First-principles data

At the r2SCAN level, orthorhombic BMgNaO3 [Pmmn] (spin polarization neglected) shows a formation enthalpy of -2.57 eV/atom.
According to r2SCAN, monoclinic IrO9V3 [C2/c] has a formation enthalpy of -2.16 eV/atom.